DFT (r2SCAN) run on orthorhombic MgCd₂Se₃ [Cmc2₁] finished: formation energy = -1.00 eV per atom
hybrid DFT (HSE06) run on orthorhombic CsBiMo₂O₈ [Pccm] finished: calculated band gap = 3.55 eV
DFT (r2SCAN) run on monoclinic MgHf₄O₉ [C2/m] finished: volume = 11.6 Å³ per atom
DFT (r2SCAN) run on rhombohedral LiAl₂NbO₆ [R3] finished: highest vibration at Γ, without the longitudinal shift = 826 cm⁻¹, strongest Raman line between 700 and 1400 cm⁻¹ = 826 cm⁻¹, scattering efficiency of the strongest Raman line between 700 and 1400 cm⁻¹ = 95.1 10⁻⁹ per cm and steradian, share of the strongest Raman line between 700 and 1400 cm⁻¹ in the spectrum's area = 27 %, scattering efficiency of all the Raman lines between 700 and 1400 cm⁻¹, longitudinal ones aside = 95.1 10⁻⁹ per cm and steradian